Computed values

Within PET-OMat-S+D3(BJ) (machine-learned potential), As2Ga3P in I-4m2 is found to have a lowest ω_opt(Γ) (< 0 if imaginary) of 63.70 cm^-1, a κl,avg (300 K) of 27.80 W/(m·K), a lattice contribution to the thermal conductivity normal to the c axis at 300 K of 30.60 W/(m·K), a lattice thermal conductivity κL along c at 300 K of 22.19 W/(m·K) and a directionally averaged lattice thermal conductivity at 300 K without isotope scattering of 28.30 W/(m·K). Lu2O2Se in P-3m1 was studied in DFT-r2SCAN, where its lowest ω_opt(Γ) (< 0 if imaginary) equals 102.5 cm^-1, its κl,avg (300 K) equals 14.99 W/(m·K), its lattice contribution to the thermal conductivity normal to the c axis at 300 K equals 17.18 W/(m·K), its lattice thermal conductivity κL along c at 300 K equals 10.63 W/(m·K) and its directionally averaged lattice thermal conductivity at 300 K without isotope scattering equals 15.48 W/(m·K). Sc3RuAg2 in P4/mmm (+1% uniaxial strain along [001]) was studied in DFT-r2SCAN, where its lowest ω_opt(Γ) (< 0 if imaginary) equals 75.41 cm^-1. titanium monofluoride in R-3m (under an applied pressure of 1.5 GPa) was studied in rVV10, where its lowest ω_opt(Γ) (< 0 if imaginary) equals 138.2 cm^-1. Mo3PdSe8 in R-3 was studied in DFT-r2SCAN, where its lowest ω_opt(Γ) (< 0 if imaginary) equals 94.07 cm^-1. Cs4In4PoTe3 in I4mm was studied in DFT-r2SCAN, where its lowest ω_opt(Γ) (< 0 if imaginary) equals -32.45 cm^-1. Within DFT-r2SCAN, FK2NbO3 in I4mm is found to have a lowest ω_opt(Γ) (< 0 if imaginary) of 71.05 cm^-1, an average electronic part of the relative permittivity of 3.451, a zero-frequency electronic refractive index (directional average) of 1.858 and a linear birefringence (e-ray index minus o-ray index) of -0.314. Pb2SnBr6 in R-3m (at 1 GPa) was studied in DFT (LDA), where its lowest ω_opt(Γ) (< 0 if imaginary) equals 21.15 cm^-1.